r2SCAN+rVV10 run on cubic WXe2Cl6 (No. 225) finished: volume = 34.5 Å³ per atom
HSE06 run on triclinic Li15Lu16AuO32 (No. 1) finished: volume = 12.4 Å³ per atom
r2SCAN+rVV10 run on tetragonal RbMn2CuAs2 (No. 129) finished: volume = 20.9 Å³ per atom
r²SCAN run on trigonal NaAsTeO6 (No. 149) finished: volume = 12.4 Å³ per atom